1. orthorhombic Y₃Pd₂Ag₂ [Cmmm, No. 65]: r2SCAN cell volume per atom 22.3 Å^3/atom
2. tetragonal Rb₃AuF₇ [P4/mbm, No. 127]: r2SCAN cell volume per atom 18.3 Å^3/atom
3. K3Y2USe6 [C2/m]: r2SCAN+rVV10 cell volume per atom 29.2 Å^3/atom
4. monoclinic Ba₂CuAuN [P2₁/m, No. 11]: r2SCAN+rVV10 cell volume per atom 25.1 Å^3/atom
5. RbPbNbS4 [P21/m]: r2SCAN+rVV10 cell volume per atom 29.1 Å^3/atom
6. cubic NbNi₄Ru [F4̄3m, No. 216]: r2SCAN cell volume per atom 12.0 Å^3/atom
7. monoclinic Rb₃PbCr₂Cl₉ [C2, No. 5]: r2SCAN+U+rVV10 cell volume per atom 27.8 Å^3/atom
8. monoclinic Hf₃Pd₂Zn₄ [C2/m, No. 12]: r2SCAN cell volume per atom 16.4 Å^3/atom